* dimolybdenum nitride [I41/amd, no. 141], suspended (001)-oriented film, 0.79 nm in thickness,, 12 atomic layers, 300 K, current along the more conductive in-plane <100> axis: RPBE on rescaled r2SCAN geometries (remark: not checked against measurements) ballistic conductance normalised to width 6.97 G₀/nm, ballistic conductance per unit cross-sectional area 0.677 ×10¹⁵ S/m², ballistic conductance per area normalized to the bulk value 0.733, electrical conductivity normalized to the bulk value for the same constant relaxation time 0.931